{"compound": "wurtzite GaN with Mg on 4.17% of the cation sites and Sn on 4.17% of the cation sites", "system": "stress-free, one quasi-random Ga44Mg2Sn2N48 cell", "method": "LDA", "remark": "not checked against measurements", "static permittivity perpendicular to c (at fixed strain)": 9.88, "static permittivity along c (at fixed strain)": 10.94}
{"compound": "ZrO2:Ca (Pca2₁, 3.12% cation-site substitution, 1.56% of O sites vacant for charge balance)", "system": "ε_biax = -3%, (111) film, one Zr31CaO63 SQS, monodomain, axes: 1 long, 3 along P (P = 0 in fluorite)", "method": "LDA", "remark": "not checked against measurements", "piezoelectric constant e33 [C/m²]": -3.49, "piezoelectric constant e31 [C/m²]": -0.23, "piezoelectric constant e32 [C/m²]": -2.62, "piezoelectric constant e15 [C/m²]": 0.05, "piezoelectric constant e24 [C/m²]": 0.86}
{"compound": "reactant complex of the gas-phase reaction Si(CH3)3(NHSi(CH3)3) + B(OH)(OSiH3)2 → Si(CH3)3(OB(OSiH3)2) + Si(CH3)3(NH2)", "system": "singlet; second reactant: a molecular model of boron's hydroxyl; surface modeled: silica", "method": "PW6B95-D3(BJ)//ωB97X-D3(BJ)", "remark": "not checked against measurements", "enthalpy at 298 K relative to the separated reactants [kJ/mol]": -33.1}
{"compound": "amorphous gallium-zinc oxide (1:2 Ga:Zn)", "system": "Zn atom (neighbours O at 1.89, 1.95 and 1.97 Å; nearest metal Ga at 2.55 Å; 5.38 Å from the defect) at an O vacancy holding one H (charge 0; as H on metal; the missing O was bonded to 2 Ga and 1 Zn; nearest metals Zn at 1.6 Å, Ga at 1.8 Å, Zn at 3.0 Å, Ga at 3.0 Å and Zn at 3.4 Å)", "method": "HSE06 on r2SCAN geometries", "remark": "not checked against measurements; a learned potential made the glass; the isotropic part lacks core polarization; this form is never the stable one in HSE06", "isotropic ⁶⁷Zn hyperfine coupling [MHz]": 195, "principal ⁶⁷Zn hyperfine value (smallest in size) [MHz]": 181, "principal ⁶⁷Zn hyperfine value (middle in size) [MHz]": 184, "principal ⁶⁷Zn hyperfine value (largest in size) [MHz]": 222}
{"compound": "amorphous 2:1:1 indium-gallium-zinc oxide", "system": "In atom (neighbours O at 2.11, 2.13, 2.15, 2.28, 2.29 and 2.48 Å; H at 2.03 Å; nearest metal Zn at 2.87 Å; 2.03 Å from the defect) at an O vacancy holding one H (charge 0; as H on metal; the missing O was bonded to 3 In and 1 Zn; nearest metals In at 1.8 Å, Zn at 2.1 Å, In at 2.2 Å, In at 2.4 Å and Ga at 3.3 Å)", "method": "r²SCAN", "remark": "not checked against measurements; a learned potential made the glass; it may ionize in a larger cell; this method's Ga and In couplings were 30 to 70% too small in two measured radicals; the isotropic part lacks core polarization; this form is never the stable one in HSE06", "isotropic ¹¹⁵In hyperfine coupling [MHz]": 67.0, "principal ¹¹⁵In hyperfine value (smallest in size) [MHz]": 57.0, "principal ¹¹⁵In hyperfine value (middle in size) [MHz]": 58.0, "principal ¹¹⁵In hyperfine value (largest in size) [MHz]": 86.0}
{"compound": "Mo(110) surface with a 1/2 ML (2×1) oxygen overlayer in threefold sites", "system": "surface Mo atom (bonded to 2 O and 10 Mo, and to F of the adsorbate; 1.1 Å below the adsorbate-free surface's top heavy atom) beside intact adsorbed HfF4, coverage = 0.89/nm2", "method": "PBEsol ΔSCF on r2SCAN+rVV10 geometries", "remark": "its lab check passed, but had no case like this", "core-level Mo 3d5/2 binding energy (from the Fermi level, calibrated to one measured line) [eV]": 228.27, "core-level Mo 3d5/2 binding-energy shift (relative to the substrate's own line) [eV]": 0.37}
{"compound": "amorphous indium-zinc oxide (1:5 In:Zn)", "system": "O atom (bonded to 4 Zn; 3.00 Å from the defect) (the lower in shift of 2 such) at interstitial H (charge -1; as a hydroxyl; nearest metals Zn at 2.3 Å, Zn at 2.3 Å, In at 2.5 Å, Zn at 2.6 Å and Zn at 2.6 Å)", "method": "r²SCAN", "remark": "not checked against measurements; a learned potential made the glass; it may ionize in a larger cell; metals trap two of the electrons, and in HSE06 such forms are almost never as stable as charge +1; includes a lasting rearrangement of the glass; without the cell's charged background, about 0.2 eV higher per unit of positive charge; with the core hole its sign may differ", "initial-state O 1s binding-energy shift (relative to its element's mean in the defect-free film) [eV]": -0.57, "initial-state O 1s binding-energy shift (relative to the same atom without the defect) [eV]": -0.01}
{"compound": "amorphous 4:2:3 indium-gallium-zinc oxide", "system": "O atom (bonded to 1 In and 2 Ga; 2.95 Å from the defect) at an O vacancy holding one H (charge +1; as H on metal; the missing O was bonded to 1 In, 1 Ga and 1 Zn; nearest metals Ga at 2.0 Å, Zn at 2.0 Å, In at 2.2 Å, In at 3.2 Å and In at 3.3 Å)", "method": "HSE06 on r2SCAN geometries", "remark": "such values missed their lab check; a learned potential made the glass; includes a lasting rearrangement of the glass", "quadrupole coupling C_Q of ¹⁷O [MHz]": 4.91}